Simulation summary

NbSbS2 (space group R-3m), (0001) surface, slab: large
functional: the study of adsorption in BEEF-vdW (on RPBE's structures)
σ(E_ads) of COOH from the BEEF-vdW ensemble: 0.30 eV
σ(E_ads) of HCOO from the BEEF-vdW ensemble: 0.36 eV
BEEF-vdW error estimate for the adsorption energy of COOH relative to that of HCOO: 0.12 eV